Simulation summary

We ran HSE on Sr3Mg3Sn2O (space group P1) and found that its calculated band gap Eg is 0.00 eV.
When a (001)-oriented surface of LaCoGe₂ (space group Cmcm) (d_slab = 12.6 Å) is calculated with GGA-PBEsol, the E_surf is 1.32 J/m^2.
When Nb_W in CrWN₂ (space group Cm) (1 in every 8 substituted) is calculated with GGA-PBEsol, the DOS within ~0.4 eV of EF is 0.438 states/eV per atom, the net spin magnetic moment per cell is 0.091 Bohr magnetons and the highest spin magnetic moment among all atomic sites is 2.095 Bohr magnetons.
We ran HISS on ZrIBr2 (space group Amm2) (remark: doubtful) and found that its calculated largest spacing between adjacent energy levels near the Fermi level is 1.258 eV.